Calculated properties

c-In2O3, Y-for-In substitution (Y_In), charge +1, spin 1/2, on the In site with 6 O at a mean 2.19 Å, about C2 symmetry, nucleus: In with 6 O at 2.12 to 2.23 Å, 4.96 Å from the atom with the most spin, mean of 2 alike | PBEsol on HSE06 geometries (remark: the isotropic part lacks core polarization) | isotropic hyperfine coupling constant a_iso for ¹¹⁵In -16.7 MHz | ¹¹⁵In dipolar hyperfine coupling T (A∥ = A_iso + 2T) 0.69 MHz
InGaZnO4 (P2/m, no. 10), Fe-for-Ga substitution (Fe_Ga), Ga and Zn ordered in rows, charge 0, spin 5/2, about Cs symmetry, nucleus: In with 6 O at 2.15 to 2.21 Å, 3.62 Å from the atom with the most spin, mean of 2 alike | HSE (remark: the isotropic part lacks core polarization) | isotropic hyperfine coupling constant a_iso for ¹¹⁵In 2.38 MHz | ¹¹⁵In dipolar hyperfine coupling T (A∥ = A_iso + 2T) 0.67 MHz